First-principles data

NV⁻ in 3C-SiC with side Ge and back Sn at (−1, +2, −2)% strain | VASP (PBE) | zero-field splitting D: 1508 MHz | contact coupling a of ¹³C at C1: 84.0 MHz | dipolar coupling b of ¹³C at C1: 21.5 MHz